Relaxed structures from a DFT study of Os on Al's site in Al2O3 (R-3c)

They can include metastable forms, forms that only their symmetry keeps from distorting, and reference structures, such as a clean host or a free molecule. Many lattices were held, and may come from another functional. Learned potentials proposed many of the starting structures, and made any amorphous part.

A supercell with the defect (75 Al, 114 O and 1 Os atoms, charge +1, net moment 2 μB), relaxed in HSE06:
190
Lattice="4.7596 10.9917 -4.3321 7.1393 -9.6178 -4.3321 -11.8989 -1.374 -4.3321" pbc="T T T"
Al 0.004 0.003 -11.09
Al 0.01 -2.757 -10.601
Al -2.374 1.39 -10.605
Al 2.383 1.374 -10.591
O -3.11 -2.861 -9.757
O -0.72 -1.263 -9.761
O -3.309 0.012 -9.768
O -0.723 1.262 -9.753
O -0.923 4.12 -9.751
O -3.115 -5.383 -9.749
O -0.927 -4.119 -9.744
O 1.652 -2.862 -9.748
O 4.033 -1.264 -9.746
O 1.463 -0.005 -9.749
O 6.217 -0.001 -9.748
O 4.031 1.261 -9.746
O -3.107 2.86 -9.749
O 1.652 2.855 -9.746
O -3.112 5.382 -9.748
Al -2.381 -1.359 -9.036
Al -4.772 -5.5 -8.907
Al 0.003 -5.496 -8.906
Al 2.39 -1.383 -8.907
Al 7.138 -1.376 -8.909
Al 4.76 2.747 -8.904
Al -4.757 2.76 -8.908
Al 0.003 2.753 -8.91
Al -2.395 6.867 -8.903
Al -2.394 -4.159 -8.451
Al -4.79 0.028 -8.453
Al -4.758 -8.243 -8.424
Al 2.389 -4.127 -8.43
Al 0.044 0.012 -8.447
Al 4.759 0 -8.423
Al 9.52 0 -8.432
Al -2.379 4.134 -8.433
Al 2.38 4.109 -8.421
Al -4.76 8.246 -8.423
O -3.836 -9.616 -7.583
O -6.41 -8.353 -7.584
O -1.655 -8.354 -7.579
O -4.031 -6.756 -7.581
O 0.726 -6.758 -7.579
O -6.216 -5.494 -7.584
O -1.459 -5.494 -7.58
O 3.305 -5.499 -7.584
O -4.029 -4.231 -7.58
O 0.74 -4.244 -7.584
O 5.489 -4.233 -7.582
O -6.431 -2.641 -7.584
O -1.615 -2.65 -7.607
O 3.109 -2.637 -7.585
O 7.867 -2.635 -7.584
O -3.9 -1.409 -7.631
O 0.919 -1.376 -7.579
O 5.681 -1.374 -7.582
O 10.442 -1.373 -7.583
O -6.412 -0.11 -7.58
O 3.109 -0.113 -7.58
O 7.87 -0.111 -7.584
O -1.642 -0.05 -7.64
O -4.025 1.476 -7.578
O 0.735 1.489 -7.581
O 5.488 1.486 -7.584
O 10.248 1.485 -7.585
O -6.213 2.745 -7.58
O 3.305 2.746 -7.579
O -1.448 2.769 -7.589
O 8.063 2.75 -7.589
O -4.028 4.005 -7.582
O 0.732 4.009 -7.579
O 5.489 4.01 -7.58
O -6.41 5.606 -7.581
O -1.653 5.609 -7.581
O 3.111 5.601 -7.579
O -3.84 6.869 -7.582
O 0.92 6.86 -7.568
O -6.411 8.131 -7.585
O -1.659 8.131 -7.577
O -4.032 9.73 -7.579
Al 9.52 -2.75 -6.758
Al 7.136 1.378 -6.761
Al -7.141 -6.866 -6.744
Al -2.381 -6.873 -6.735
Al 2.378 -6.867 -6.736
Al -4.823 -2.793 -6.731
Al 0.073 -2.779 -6.721
Al 4.759 -2.75 -6.743
Al -7.142 1.376 -6.736
Al 2.387 1.375 -6.736
Al -2.375 1.454 -6.749
Al -4.757 5.494 -6.743
Al -0.003 5.49 -6.734
Al 4.762 5.492 -6.734
Al -2.387 9.616 -6.732
Al -4.757 -5.51 -6.255
Al -0.001 -5.507 -6.255
Al 4.76 -5.495 -6.257
Al -7.15 -1.368 -6.257
Os -2.395 -1.369 -6.314
Al 2.393 -1.365 -6.255
Al 7.126 -1.375 -6.268
Al -9.52 2.747 -6.258
Al -4.771 2.749 -6.255
Al 0.015 2.754 -6.257
Al 4.759 2.752 -6.258
Al -2.379 6.868 -6.256
Al 7.138 6.871 -6.257
Al 2.379 -9.616 -6.242
Al 2.376 6.867 -6.245
O 4.032 -9.73 -5.42
O 1.649 -8.131 -5.413
O 6.411 -8.133 -5.418
O -0.923 -6.872 -5.413
O 3.837 -6.869 -5.419
O -3.107 -5.619 -5.41
O 1.65 -5.608 -5.415
O 6.41 -5.609 -5.415
O -5.507 -4.025 -5.414
O -0.723 -4.003 -5.421
O 4.033 -4.011 -5.417
O -3.342 -2.837 -5.386
O 1.479 -2.753 -5.415
O -8.063 -2.745 -5.413
O 6.217 -2.747 -5.416
O -10.247 -1.483 -5.411
O -5.486 -1.495 -5.419
O -0.638 -1.48 -5.377
O 4.034 -1.486 -5.418
O -7.869 0.115 -5.412
O 1.664 0.12 -5.412
O 6.409 0.117 -5.42
O -3.152 0.15 -5.382
O -10.441 1.375 -5.414
O -5.688 1.374 -5.41
O -0.934 1.371 -5.426
O 3.844 1.378 -5.414
O -7.87 2.64 -5.413
O -3.109 2.641 -5.416
O 1.656 2.637 -5.412
O 6.413 2.644 -5.417
O -5.489 4.233 -5.417
O -0.727 4.23 -5.414
O 4.033 4.235 -5.413
O -3.302 5.495 -5.417
O 1.458 5.494 -5.409
O 6.217 5.498 -5.414
O -0.73 6.755 -5.414
O 4.03 6.759 -5.416
O 1.65 8.357 -5.418
O 6.412 8.356 -5.415
O 3.836 9.617 -5.419
Al 4.759 -8.241 -4.58
Al 2.388 -4.13 -4.57
Al -9.521 0.001 -4.572
Al 0.03 0.033 -4.551
Al 4.756 -0.002 -4.575
Al -2.375 4.131 -4.572
Al 2.382 4.123 -4.571
Al 4.761 8.243 -4.579
Al -2.361 -4.161 -4.543
Al -4.814 -0.001 -4.535
Al 2.378 -6.869 -4.092
Al -4.779 -2.768 -4.065
Al 0.015 -2.751 -4.064
Al 4.75 -2.753 -4.098
Al -7.153 1.383 -4.088
Al -2.377 1.397 -4.061
Al 2.393 1.382 -4.089
Al 0.002 5.495 -4.09
Al 4.761 5.494 -4.091
O 3.109 -5.385 -3.251
O -1.651 -2.861 -3.256
O -4.035 -1.267 -3.258
O -1.459 0.002 -3.259
O 0.924 -4.126 -3.246
O 3.107 -2.862 -3.248
O 0.737 -1.257 -3.237
O -6.226 0.002 -3.245
O 3.303 0.004 -3.247
O -4.036 1.262 -3.244
O 0.733 1.269 -3.25
O -1.645 2.866 -3.247
O 3.111 2.863 -3.246
O 0.925 4.123 -3.246
O 3.111 5.384 -3.248
Al -2.38 -1.375 -2.41
Al 2.385 -1.373 -2.402
Al 0.006 2.753 -2.401
Al 0.004 -0.001 -1.916
